crystal & case & theory & remark & result \\
\hline
ZrO$_2$ (polar orthorhombic, No. 29) doped with Nb on 12.5% of cation sites and N on 6.25% of anion sites & fully relaxed Zr$_{28}$Nb$_4$O$_{60}$N$_4$ supercell, one special quasi-random structure & r2SCAN+rVV10 & - & average Born effective charge of Nb 6.13 e; average Born effective charge of Zr 5.43 e; average Born effective charge of O -2.73 e; average Born effective charge of N -3.25 e \\
Mg-Nb co-doped m-ZrO$_2$ (P21/c), 3.12 cat% Mg and 6.25 cat% Nb & fully relaxed Zr$_{29}$Nb$_2$MgO$_{64}$ supercell, one special quasi-random structure & r2SCAN+rVV10 & - & average Born effective charge of Nb 6.28 e; average Born effective charge of Zr 5.32 e; average Born effective charge of Mg 2.41 e; average Born effective charge of O -2.64 e \\
Nb-doped t-ZrO$_2$ (P42/nmc) with 12.5% of cation sites substituted and 3.12% of cation sites vacant for charge compensation & fully relaxed Zr$_{27}$Nb$_4$O$_{64}$ supercell, one special quasi-random structure & r2SCAN+rVV10 & the tetragonal cell is distorted, and is tetragonal only on average & average Born effective charge of Nb 6.36 e; average Born effective charge of Zr 5.48 e; average Born effective charge of O -2.71 e \\
tetragonal (P42/nmc) HfO$_2$ co-doped with 3.12 at.% Ba and 6.25 at.% Nb (cation basis) & fully relaxed Hf$_{29}$Nb$_2$BaO$_{64}$ supercell, one special quasi-random structure & r2SCAN+rVV10 & the tetragonal cell is distorted, and is tetragonal only on average & average Born effective charge of Nb 6.26 e; average Born effective charge of Hf 5.28 e; average Born effective charge of Ba 2.88 e; average Born effective charge of O -2.64 e \\